First-principles data

Task: estimate the transition-state theory on HSE06-D3(BJ)//r2SCAN+rVV10 result for the reaction Ru(acac)2(CO)2 → Ru(acac)2(CO)* + CO (Ru(acac)2(CO)2 = bis(acetylacetonato)dicarbonylruthenium) at a full inhibitor layer of bis(dimethylamino)dimethylsilane (bound by SiMe2(NMe2)2 + H* → SiC4H12N* + C2H7N; 2.1 per nm²) on a-SiO₂ (4.1 OH/nm²) (supercell area 1.45 nm², p_gas = 10 Pa) (remark: not checked against measurements; one patch of a glass that a learned potential made; the slab has a lower form; with estimated vibrations).
Answer: common logarithm of the forward reaction rate coefficient (per second, from the adsorbed state) at 250 °C -11.2

Task: estimate the DFT-r2SCAN result for a Zn atom (bonded to 4 O; 3.04 Å from the defect) at an O vacancy holding one H (charge -1; as H on metal; the missing O was bonded to 3 Ga; nearest metals Ga at 1.4 Å, Zn at 2.0 Å, Ga at 2.3 Å, Zn at 3.0 Å and Ga at 3.2 Å) in amorphous In-Ga-Zn oxide (In:Ga:Zn = 1:2:1) (remark: not checked against measurements; a learned potential made the glass; metals trap two of the electrons, and in HSE06 such forms are almost never as stable as charge +1; without the cell's charged background, about 0.2 eV higher per unit of positive charge; with the core hole its sign may differ).
Answer: ΔEB(Zn 1s, initial state) with respect to the pristine-film Zn average -0.13 eV and ΔEB(Zn 1s, initial state) with respect to the same site in the defect-free cell 0.07 eV